DFT results

With rev-vdW-DF2, we obtain for substitutional C on one Si site 4.6 Å below the Si-terminated NiSi2(111) surface (carbon relaxes away from the ideal site) (remark: a whole plane shifted sideways, so it may depend on the slab's size) a perpendicular height of carbon measured from the outermost atoms of the clean surface of -4.84 Å, a C displacement from the ideal lattice site of 0.96 Å, a C–Si NN distance of 1.92 Å, a C–Ni NN distance of 2.14 Å, a Bader charge on C of -1.49 e and a maximum host-atom displacement Δr_max of 0.41 Å.

Calculations on the TS geometry for migration of atomic carbon into Pd(100) (C coverage 1.6 atoms/nm², between the most stable subsurface sites at depths of up to 2.15 Å and 2.15–4.3 Å) with rev-vdW-DF2 yield a perpendicular height of carbon measured from the outermost atoms of the clean surface of -2.44 Å, a C–Pd NN distance of 1.86 Å and a Bader charge on C of -0.22 e.

With rev-vdW-DF2, we obtain for substitutional C on one Al site 1.1 Å below the Al-terminated Al3Ti(110) surface (carbon relaxes away from the ideal site) a perpendicular height of carbon measured from the outermost atoms of the clean surface of -2.55 Å, a C displacement from the ideal lattice site of 2.00 Å, a C–Ti NN distance of 2.01 Å, a C–Al NN distance of 2.03 Å, a Bader charge on C of -2.41 e and a maximum host-atom displacement Δr_max of 0.22 Å.

With rev-vdW-DF2, we obtain for an interstitial C atom beneath the NbSi2(10-12) surface with Si termination (1.0 carbon atoms per nm², in the most stable of the sites lying up to 2.15 Å under the surface) (remark: a host atom moved far off its site) a perpendicular height of carbon measured from the outermost atoms of the clean surface of -1.23 Å, a C–Si NN distance of 1.86 Å and a Bader charge on C of -2.24 e.

Calculations on substitutional C at a site 4.4 Å below the Ru(10-11) surface (carbon relaxes away from the ideal site) with rev-vdW-DF2 yield a perpendicular height of carbon measured from the outermost atoms of the clean surface of -4.17 Å, a C displacement from the ideal lattice site of 1.61 Å, a C–Ru NN distance of 1.98 Å, a Bader charge on C of -0.68 e and a maximum host-atom displacement Δr_max of 0.10 Å.

Calculations on atomic C on the Si-terminated TaSi2(10-12) surface (1.0 C atoms/nm², most stable site) with rev-vdW-DF2 yield a perpendicular height of carbon measured from the outermost atoms of the clean surface of 0.18 Å, a C–Si NN distance of 1.86 Å, a C–Ta NN distance of 2.24 Å and a Bader charge on C of -2.16 e.

Calculations on the saddle-point configuration for an inward C hop at the (Al,Rh)-terminated RhAl(110) surface (carbon coverage 1.3 nm⁻², connecting the most favorable sites on the surface and at most 2.15 Å beneath it) with rev-vdW-DF2 yield a perpendicular height of carbon measured from the outermost atoms of the clean surface of -0.12 Å, a C–Rh NN distance of 1.94 Å, a C–Al NN distance of 1.94 Å and a Bader charge on C of -1.04 e.

Calculations on C in place of one Zr atom 4.3 Å below the Si-terminated ZrSi2(021) surface (axes c < a < b, C relaxes off the site) with rev-vdW-DF2 yield a perpendicular height of carbon measured from the outermost atoms of the clean surface of -2.90 Å, a C displacement from the ideal lattice site of 1.77 Å, a C–Si NN distance of 1.85 Å, a C–Zr NN distance of 2.20 Å, a Bader charge on C of -2.30 e and a maximum host-atom displacement Δr_max of 0.34 Å.

With rev-vdW-DF2, we obtain for atomic C on the Si-terminated CoSi2(111) surface (2.0 C atoms/nm², most stable site) a perpendicular height of carbon measured from the outermost atoms of the clean surface of 0.19 Å, a C–Si NN distance of 1.86 Å, a C–Co NN distance of 1.94 Å and a Bader charge on C of -1.95 e.

With rev-vdW-DF2, we obtain for C/CoAl(110) (Al–Co-terminated surface) (lowest-energy site at a coverage of 1.5 C/nm²) a perpendicular height of carbon measured from the outermost atoms of the clean surface of 0.30 Å, a C–Co NN distance of 1.74 Å, a C–Al NN distance of 2.08 Å and a Bader charge on C of -1.56 e.